Simulation summary

According to DFT-HSE06, Be$_{2}$Mg$_{2}$SeTe$_{3}$ (R3m) has a calculated smallest valence-to-conduction band gap at the same k-point of 3.032 eV, a hole conductivity effective mass (directional harmonic mean) of 0.437 m_e, a VRH shear modulus G of 21.87 GPa, a VRH Young's modulus of 57.13 GPa, an elastic stiffness c11 of 83.14 GPa and an elastic stiffness c12 of 30.07 GPa.
At the DFT-HSE06 level, MgTiGa$_{2}$ (P4/mmm) shows an elastic stiffness c13 of 55.34 GPa, an elastic stiffness c33 of 186.2 GPa, an elastic stiffness c44 of 66.23 GPa, a Hill-averaged Poisson ratio of 0.204, a longitudinal sound speed in the polycrystalline material of 5.853 km/s and a transverse wave speed c$_{T}$ in a polycrystalline solid of 3.567 km/s.